Calculated properties

optB88-vdW gives CsCl-type AlRh (same cell size and shape as FeRh) a calculated electronic band gap of 0.00 eV. hybrid DFT (HSE06) predicts that a sheet of Li4OI2 (biaxial in-plane strain ε = +0.75%) has a calculated electronic band gap of 5.39 eV. LDA+U predicts that rutile VO2 [P42/mnm] has a calculated electronic band gap of 0.00 eV. Measurements on VO2 (phase not stated) find a band gap of 0.6 eV (insulating phase). AM05 gives Zn2HfSnO6 [R3, no. 146] a calculated electronic band gap of 2.51 eV.